Calculated properties

r2SCAN+rVV10 gives SnAs2Po4 in R-3m, No. 166 a plasma frequency of 1.30 eV, a rms Fermi velocity of 6.36 ×10⁵ m/s, a resistivity times mean free path of 195 ×10⁻¹⁶ Ω m², a lowest plasma frequency of 1.14 eV, a highest plasma frequency of 1.37 eV and a resistivity times mean free path along best axis of 177 ×10⁻¹⁶ Ω m².
DFT-r2SCAN gives La3Si5 in Cmcm, No. 63 a plasma frequency of 2.86 eV, a rms Fermi velocity of 3.66 ×10⁵ m/s, a resistivity times mean free path of 23.7 ×10⁻¹⁶ Ω m², a lowest plasma frequency of 2.45 eV, a highest plasma frequency of 3.28 eV and a resistivity times mean free path along best axis of 18.1 ×10⁻¹⁶ Ω m².
DFT-r2SCAN predicts that HoIrSi in Pnma has a plasma frequency of 2.76 eV, a rms Fermi velocity of 4.01 ×10⁵ m/s, a resistivity times mean free path of 27.3 ×10⁻¹⁶ Ω m², a lowest plasma frequency of 2.26 eV, a highest plasma frequency of 3.17 eV and a resistivity times mean free path along best axis of 20.4 ×10⁻¹⁶ Ω m².
DFT-r2SCAN gives Pd2InSi in P21/c, No. 14 a plasma frequency of 3.79 eV, a rms Fermi velocity of 6.34 ×10⁵ m/s, a resistivity times mean free path of 22.8 ×10⁻¹⁶ Ω m², a lowest plasma frequency of 3.24 eV, a highest plasma frequency of 4.41 eV and a resistivity times mean free path along best axis of 17.6 ×10⁻¹⁶ Ω m².
DFT-r2SCAN predicts that MgTi4Pt5 in P4/mmm has a plasma frequency of 4.55 eV, a rms Fermi velocity of 4.97 ×10⁵ m/s, a resistivity times mean free path of 12.5 ×10⁻¹⁶ Ω m², a lowest plasma frequency of 4.12 eV, a highest plasma frequency of 4.75 eV and a resistivity times mean free path along best axis of 11.4 ×10⁻¹⁶ Ω m².
r2SCAN+rVV10 gives Y6Sn2SbTe3 in C2/m, No. 12 a plasma frequency of 2.99 eV, a rms Fermi velocity of 7.09 ×10⁵ m/s, a resistivity times mean free path of 39.6 ×10⁻¹⁶ Ω m², a lowest plasma frequency of 2.80 eV, a highest plasma frequency of 3.12 eV and a resistivity times mean free path along best axis of 35.9 ×10⁻¹⁶ Ω m².
DFT-r2SCAN gives GdYO2 in P63/mmc, No. 194 a plasma frequency of 0.75 eV, a rms Fermi velocity of 2.30 ×10⁵ m/s, a resistivity times mean free path of 221 ×10⁻¹⁶ Ω m², a lowest plasma frequency of 0.17 eV, a highest plasma frequency of 0.91 eV and a resistivity times mean free path along best axis of 151 ×10⁻¹⁶ Ω m².
DFT-r2SCAN gives Ba4Cu3Zn in Pmm2, No. 25 a plasma frequency of 2.72 eV, a rms Fermi velocity of 3.77 ×10⁵ m/s, a resistivity times mean free path of 27.1 ×10⁻¹⁶ Ω m², a lowest plasma frequency of 2.37 eV, a highest plasma frequency of 2.97 eV and a resistivity times mean free path along best axis of 23.9 ×10⁻¹⁶ Ω m².
DFT-r2SCAN gives La2AgAl2 in C2/m, No. 12 a plasma frequency of 2.68 eV, a rms Fermi velocity of 3.48 ×10⁵ m/s, a resistivity times mean free path of 25.5 ×10⁻¹⁶ Ω m², a lowest plasma frequency of 2.48 eV, a highest plasma frequency of 2.92 eV and a resistivity times mean free path along best axis of 22.1 ×10⁻¹⁶ Ω m².
DFT-r2SCAN predicts that V2Ni4Pt3 in C2/m, No. 12 has a plasma frequency of 2.71 eV, a rms Fermi velocity of 2.13 ×10⁵ m/s, a resistivity times mean free path of 15.5 ×10⁻¹⁶ Ω m², a lowest plasma frequency of 2.30 eV, a highest plasma frequency of 3.33 eV and a resistivity times mean free path along best axis of 11.1 ×10⁻¹⁶ Ω m².
DFT-r2SCAN predicts that Y2Co3IrP4 in P-4m2, No. 115 has a plasma frequency of 3.62 eV, a rms Fermi velocity of 5.00 ×10⁵ m/s, a resistivity times mean free path of 19.2 ×10⁻¹⁶ Ω m², a lowest plasma frequency of 2.87 eV, a highest plasma frequency of 3.94 eV and a resistivity times mean free path along best axis of 16.1 ×10⁻¹⁶ Ω m².
DFT-r2SCAN gives Zr4C2BiAs in P-6m2, No. 187 a plasma frequency of 3.74 eV, a rms Fermi velocity of 4.49 ×10⁵ m/s, a resistivity times mean free path of 16.9 ×10⁻¹⁶ Ω m², a lowest plasma frequency of 1.66 eV, a highest plasma frequency of 4.43 eV and a resistivity times mean free path along best axis of 12.2 ×10⁻¹⁶ Ω m².
DFT-r2SCAN gives Sc5Ni4Zn in P4/mmm, No. 123 a plasma frequency of 5.49 eV, a rms Fermi velocity of 5.10 ×10⁵ m/s, a resistivity times mean free path of 8.70 ×10⁻¹⁶ Ω m², a lowest plasma frequency of 5.10 eV, a highest plasma frequency of 5.68 eV and a resistivity times mean free path along best axis of 8.30 ×10⁻¹⁶ Ω m².
DFT-r2SCAN predicts that MnFeGa in I4mm, No. 107 has a plasma frequency of 5.92 eV, a rms Fermi velocity of 4.20 ×10⁵ m/s, a resistivity times mean free path of 10.2 ×10⁻¹⁶ Ω m², a lowest plasma frequency of 5.90 eV, a highest plasma frequency of 5.93 eV and a resistivity times mean free path along best axis of 9.46 ×10⁻¹⁶ Ω m².
DFT-r2SCAN predicts that TaRu2 in Pnma has a plasma frequency of 3.57 eV, a rms Fermi velocity of 3.47 ×10⁵ m/s, a resistivity times mean free path of 14.2 ×10⁻¹⁶ Ω m², a lowest plasma frequency of 2.56 eV, a highest plasma frequency of 4.02 eV and a resistivity times mean free path along best axis of 11.1 ×10⁻¹⁶ Ω m².
r2SCAN+rVV10 gives V2WS6 in C2/m a plasma frequency of 0.98 eV, a rms Fermi velocity of 1.78 ×10⁵ m/s, a resistivity times mean free path of 102 ×10⁻¹⁶ Ω m², a lowest plasma frequency of 0.46 eV, a highest plasma frequency of 1.42 eV and a resistivity times mean free path along best axis of 52.2 ×10⁻¹⁶ Ω m².
DFT-r2SCAN predicts that Sc3CoAl in C2/m, No. 12 has a plasma frequency of 1.90 eV, a rms Fermi velocity of 1.86 ×10⁵ m/s, a resistivity times mean free path of 27.2 ×10⁻¹⁶ Ω m², a lowest plasma frequency of 1.19 eV, a highest plasma frequency of 2.57 eV and a resistivity times mean free path along best axis of 15.5 ×10⁻¹⁶ Ω m².
DFT-r2SCAN predicts that Ba5Pd6 in Cmmm, No. 65 has a plasma frequency of 1.66 eV, a rms Fermi velocity of 4.30 ×10⁵ m/s, a resistivity times mean free path of 82.8 ×10⁻¹⁶ Ω m², a lowest plasma frequency of 1.25 eV, a highest plasma frequency of 2.22 eV and a resistivity times mean free path along best axis of 50.5 ×10⁻¹⁶ Ω m².
DFT-r2SCAN gives Ag5Au7 in C2/m, No. 12 a plasma frequency of 7.31 eV, a rms Fermi velocity of 11.9 ×10⁵ m/s, a resistivity times mean free path of 11.4 ×10⁻¹⁶ Ω m², a lowest plasma frequency of 7.01 eV, a highest plasma frequency of 7.78 eV and a resistivity times mean free path along best axis of 10.4 ×10⁻¹⁶ Ω m².
DFT-r2SCAN predicts that SrAuZn2In in Imm2, No. 44 has a plasma frequency of 5.82 eV, a rms Fermi velocity of 7.75 ×10⁵ m/s, a resistivity times mean free path of 12.0 ×10⁻¹⁶ Ω m², a lowest plasma frequency of 5.29 eV, a highest plasma frequency of 6.11 eV and a resistivity times mean free path along best axis of 10.3 ×10⁻¹⁶ Ω m².
r2SCAN+rVV10 gives BaRhSb in P21/c a plasma frequency of 1.55 eV, a rms Fermi velocity of 3.10 ×10⁵ m/s, a resistivity times mean free path of 67.7 ×10⁻¹⁶ Ω m², a lowest plasma frequency of 1.34 eV, a highest plasma frequency of 1.65 eV and a resistivity times mean free path along best axis of 57.2 ×10⁻¹⁶ Ω m².
DFT-r2SCAN predicts that Ta2VMn3 in P4/mmm has a plasma frequency of 4.34 eV, a rms Fermi velocity of 6.45 ×10⁵ m/s, a resistivity times mean free path of 17.2 ×10⁻¹⁶ Ω m², a lowest plasma frequency of 4.21 eV, a highest plasma frequency of 4.58 eV and a resistivity times mean free path along best axis of 15.0 ×10⁻¹⁶ Ω m².
DFT-r2SCAN gives Pd3Ag4Au in Immm, No. 71 a plasma frequency of 6.14 eV, a rms Fermi velocity of 8.81 ×10⁵ m/s, a resistivity times mean free path of 12.0 ×10⁻¹⁶ Ω m², a lowest plasma frequency of 5.92 eV, a highest plasma frequency of 6.35 eV and a resistivity times mean free path along best axis of 10.5 ×10⁻¹⁶ Ω m².
DFT-r2SCAN predicts that CaY2Cu2 in P4/mbm, No. 127 has a plasma frequency of 2.54 eV, a rms Fermi velocity of 2.37 ×10⁵ m/s, a resistivity times mean free path of 20.3 ×10⁻¹⁶ Ω m², a lowest plasma frequency of 2.32 eV, a highest plasma frequency of 2.92 eV and a resistivity times mean free path along best axis of 15.8 ×10⁻¹⁶ Ω m².